Simulation summary

We ran r²SCAN+rVV10//rev-vdW-DF2 on Ru(Me-amd)2(CO) adsorbed on Ru(10-11) (Me-amd: N,N'-dimethylacetamidinate) (remark: the same calculation in rev-vdW-DF2 missed its lab check) and found that its formation energy (against Ru(s), CH4(g), NH3(g), H2O(g) and H2(g)) is 7.09 eV.
When Mo(110) with adsorbed SiI is calculated with rev-vdW-DF2 (remark: this method missed its lab check), the formation energy (against SiH4(g), HI(g) and H2(g)) is -2.52 eV.